Computed values

* SrCu3O4 in Pm-3n, In substituting for Cu, 1 in 12: optB88-vdW (remark: doubtful: it includes the strain energy of another functional's geometry) substitution energy -1.17 eV
* Mg4Zn4S5Se3 in P3m1, In substituting for Zn (site 4 of 4), 1 in 12: DFT-PBEsol (remark: doubtful) substitution energy 1.54 eV
* fluorite-type AuAl2, Bi substituting for Al, 1 in 32: PET-OMat-S (machine-learned potential) substitution energy 1.42 eV
* A15 V3Au in Pm-3n, No. 223, Pd(Au) defect, 1 out of 8: r2SCAN+D3(BJ)-ATM substitution energy -0.74 eV
* TiZr2TaSe8 in C2/m, No. 12, As(Se) defect (site 1 of 4), 1 out of 16: optB88-vdW substitution energy 1.13 eV
* Na3Ba3SbBi2 in P31m, No. 157, Lu(Ba) defect, 1 out of 9: hybrid DFT (HSE06) substitution energy 1.79 eV
* strontium oxyorthosilicate in P4/ncc, No. 130, H(O) defect (5-fold site), 1 out of 20: r2SCAN+D3(BJ)-ATM substitution energy 6.56 eV
* In2Ga5Sb7 in I-4m2, Si substituting for Ga (site 1 of 3), 1 in 10: PET-MAD-S 1.6 (machine-learned potential) substitution energy 1.14 eV